Calculated properties

* SrRh₂(SeO₃)₄ in P2/m: r²SCAN mean electron effective mass 2.00 m_e